Ba2Te7O16 in C2, (110) surface
functional: DFT-r2SCAN
remark: perhaps lowered by a distortion
specific surface energy: 0.40 J/m²

CsHfO2F in #123, (101) facet, alternative termination
functional: r²SCAN+rVV10
remark: may be polar
specific surface energy: 2.50 J/m²

CoNiB in #69, (101) facet
functional: DFT-r2SCAN
specific surface energy: 2.65 J/m²

PdO2 in #205, (100) facet
functional: r²SCAN+rVV10
specific surface energy: 1.89 J/m²